Computed values

When Co migration by the vacancy mechanism in Ni2Al3 in P-3m1 (on Ni's site, paired with a vacancy of Ni) is calculated with PBEsol on r²SCAN geometries (remark: not checked against measurements; activation energies built on it missed their lab check), the in-plane migration barrier, (001) plane is 2.79 eV, the upper limit on the migration energy for diffusion in all three dimensions is 2.80 eV and the E$_{saddle}$,max (solute hops) − E$_{min}$ (solute–vacancy pair) is 2.79 eV.
We ran RPBE on r²SCAN geometries on V migration by the interstitial mechanism in MoC in P-6m2 (remark: not checked against measurements) and found that its in-plane migration barrier, (001) plane is 1.63 eV, its upper limit on the migration energy for diffusion in all three dimensions is 2.93 eV and its highest saddle-point energy along the V diffusion path relative to bulk V is 7.96 eV.
When Re migration by the vacancy mechanism in TiSi2 in Cmcm (on Ti's site, paired with a vacancy of Ti, axes a < c < b) is calculated with PBEsol on r²SCAN geometries (remark: not checked against measurements; an upper bound; activation energies built on it missed their lab check), the energy barrier for migration parallel to [001] is 4.78 eV, the upper-bound migration barrier for diffusion in the (010) plane is 5.60 eV, the upper limit on the migration energy for diffusion in all three dimensions is 7.08 eV and the E$_{saddle}$,max (solute hops) − E$_{min}$ (solute–vacancy pair) is 4.24 eV.
When diffusion of the pair of substitutional S and a vacancy on Ru sites along the coincidence interface of RuAl(110) with Si-terminated 3C-SiC(111) (matched at 13:20 surface cells, rotated by 16.1°, SiC strained by 0.8% and -1.3%) is calculated with PBEsol (remark: the same calculation in r2SCAN missed its lab check; an idealized interface), the barrier height for diffusive migration along [001] is 3.80 eV and the barrier height for diffusive migration along [1$\bar{1}$0] is 3.80 eV.
We ran RPBE on r²SCAN geometries on Mg diffusion via vacancies in cubic RuTi in Pm$\bar{3}$m (on Ru's site, paired with a vacancy of Ru) (remark: not checked against measurements; an upper bound; activation energies built on it missed their lab check) and found that its migration energy for three-dimensional diffusion is 3.92 eV and its E$_{saddle}$,max (solute hops) − E$_{min}$ (solute–vacancy pair) is 3.18 eV.
When Ni migration by the interstitial mechanism in W2N in I41/amd is calculated with r²SCAN (remark: not checked against measurements; the host's order may not be its lowest; the ideal crystal is unstable in this method; a lower, disordered structure isn't counted), the migration energy for three-dimensional diffusion is 2.28 eV and the highest saddle-point energy along the Ni diffusion path relative to bulk Ni is 5.55 eV.
We ran HSE06 on diffusion of interstitial Al in bixbyite O$_{3}$Y$_{2}$ (path: the lowest for long-range travel, charge +1) (remark: not checked against measurements) and found that its activation energy for migration is 0.88 eV.
When Ti diffusion via vacancies in trigonal CTa$_{2}$ in P$\bar{3}$m1 (on Ta's site, paired with a vacancy of Ta) is calculated with RPBE on r²SCAN geometries (remark: not checked against measurements; activation energies built on it missed their lab check), the in-plane migration barrier, (001) plane is 3.26 eV, the upper limit on the migration energy for diffusion in all three dimensions is 5.71 eV and the E$_{saddle}$,max (solute hops) − E$_{min}$ (solute–vacancy pair) is 2.47 eV.